Q: What does MACE-MPA-0+D3(BJ) (machine-learned potential) give for H4GeNCl3 (space group #146) (at 0.5 GPa)?
A: The cell volume per atom is 17 Å³/atom.

Task: estimate the DFT-r2SCAN result for ordered Ag2SnSe1.5S0.5Te (space group #1).
Answer: CBM effective mass 0.06 m_e

Q: What does DFT-r2SCAN give for SiN2 (space group #205) (+2% [111] uniaxial strain, lateral dimensions fixed)?
A: The static k value is 11.

Q: What does r2SCAN+rVV10 give for TiSTe (space group P-3m1) (-4.5% biaxial strain in the (0001) plane) (remark: without LO-TO splitting)?
A: The top zone-centre optical mode is 407 1/cm.

Q: What does DFT-HSE06 give for Ag2ZnGeS4 (space group #121)?
A: The enthalpy of formation is -0.5 eV per atom.
Measurements on Ag2ZnGeS4 (phase not stated) find a formation enthalpy of -449.2 kJ/mol (298 K).

Q: What does DFT-r2SCAN give for scheelite calcium tungsten oxide (+0.75% (001) biaxial strain)?
A: The softest optical mode frequency at q = 0 (negative if unstable) is 87.73 1/cm, the average electronic part of the relative permittivity is 3.583, the long-wavelength refractive index n_∞ averaged over polarisation directions is 1.893 and the birefringence Δn (n_e − n_o) is 0.009.
Measurements on unstrained CaWO4 (scheelite, I41/a) find an electronic permittivity of 3.75 (along c), a refractive index of 1.918 (at 589 nm) and a size of the birefringence of 0.017 (single crystal, natural gem mineral).

Q: What does HSE06+BSE give for K2ScBO4 (space group #82)?
A: The exciton binding energy (lowest direct state) is 0.776 eV and the n(589 nm) with excitonic effects is 1.817.

Task: estimate the DFT-PBEsol result for Cu3In4 (space group #65).
Answer: cell volume per atom 18 Å³/atom